Calculated properties

## hexagonal HfTiCAs (space group P6_3mc)
r²SCAN results
elastic constant (C11): 267 GPa
elastic constant (C12): 106 GPa
elastic constant (C13): 134 GPa
elastic constant (C33): 323 GPa
elastic constant (C44): 154 GPa

## monoclinic Sn4SbSe7 (space group Cm)
r2SCAN+rVV10 results
elastic constant (C46): -2.7 GPa